Task: estimate the r²SCAN with spin-orbit coupling, by independent particles and with the shift to HSE06's gap, where absorption reaches 1 per μm result for perovskite bismuth indate (No. 33) (gap: HSE06, wavelength: 589, thickness: 500) (remark: by direct transitions alone, 0.09 eV above the indirect gap).
Answer: photon energy at which absorption reaches 1 per μm with spin-orbit coupling 3.86 eV